| crystal | symmetry | theory | mean density of states in a window of roughly ±0.4 eV centred on EF [states/eV per atom] |
|---|---|---|---|
| Cu7S5SeTe | R3m | PBEsol | 0.741 |